Calculated properties

mBJ gives RbRhSe2 [R-3m] a mean electron mass of 0.43 m_e. DFT-PBEsol predicts that ordered CdS0.5Se0.25Te0.25 [P4mm] has an energy of formation of -0.43 eV/atom.